First-principles data

With rev-vdW-DF2, we obtain for a bilayer of ZrSSe (Se-Zr-S from the bottom) on SnS2 in AbC CbA stacking (sites lettered from the bottom, anions in capitals, strained to a common lattice) (remark: not checked against measurements; sensitive to the choice of valence shells) a total energy relative to the AbC AcB stacking of 69.45 meV per unit cell and an interlayer separation measured between the facing planes of atoms of 3.617 Å.

With LDA, we obtain for AbC/CbA-stacked HfSSe over HfSe₂ (Se, Hf and S planes from the bottom up) (sites labeled bottom to top, uppercase for anions and lowercase for cations, strained to the same lattice parameter) (remark: not checked against measurements; rough, as the gap is nearly or fully closed) a total energy relative to the AbC AcB stacking of 62.55 meV per unit cell, an interlayer separation measured between the facing planes of atoms of 3.517 Å and an electrostatic potential jump from the vacuum below to the vacuum above of 77.6 mV.

With HSE06-D3(BJ) on r²SCAN+rVV10 geometries, we obtain for a bilayer of HfSSe (Se-Hf-S from the bottom) on HfS2 in AbC CbA stacking (sites lettered from the bottom, anions in capitals, strained to a common lattice) (remark: not checked against measurements; sensitive to the layer spacing, which this method didn't relax) a total energy relative to the AbC AcB stacking of 103.95 meV per unit cell.

With HSE06-D3(BJ) on r²SCAN+rVV10 geometries, we obtain for the AbC BaC structure of the antiparallel (AP) bilayer with MgBr₂ above SnSe₂ (sites labeled bottom to top, uppercase for anions and lowercase for cations, strained to the same lattice parameter) (remark: not checked against measurements; sensitive to the layer spacing, which this method didn't relax) a total energy relative to the AbC AcB stacking of 0.91 meV per unit cell.

Calculations on antiparallel bilayer CaI₂ halfway between the AbC AcB and AbC BaC stackings (stacking order: bottom → top, anions: uppercase) with rev-vdW-DF2 (remark: not checked against measurements; sensitive to the choice of valence shells) yield a total energy relative to the AbC AcB stacking of 16.66 meV per unit cell and an interlayer separation measured between the facing planes of atoms of 3.576 Å.

Calculations on AbC/CbA-stacked ZrSSe over ZrS₂ (Se, Zr and S planes from the bottom up) (sites labeled bottom to top, uppercase for anions and lowercase for cations, strained to the same lattice parameter) with optB86b-vdW (remark: not checked against measurements; sensitive to the choice of valence shells) yield a total energy relative to the AbC AcB stacking of 65.68 meV per unit cell and an interlayer separation measured between the facing planes of atoms of 3.523 Å.

Calculations on an antiparallel bilayer of CdI2-type ZnCl2 on HfS2 in AbC CbA stacking (sites labeled bottom to top, uppercase for anions and lowercase for cations, strained to the same lattice parameter) with LDA (remark: not checked against measurements) yield a total energy relative to the AbC AcB stacking of 48.51 meV per unit cell, an interlayer separation measured between the facing planes of atoms of 3.494 Å and an electrostatic potential jump from the vacuum below to the vacuum above of 127.6 mV.

Calculations on the ZrSSe/HfSe₂ heterobilayer (ZrSSe on top, ordered Se-Zr-S from the bottom) at the midpoint between the AbC AcB and AbC BaC stackings (sites labeled bottom to top, uppercase for anions and lowercase for cations, strained to the same lattice parameter) with HSE06-D3(BJ) on r²SCAN+rVV10 geometries (remark: not checked against measurements; sensitive to the layer spacing, which this method didn't relax) yield a total energy relative to the AbC AcB stacking of 20.78 meV per unit cell.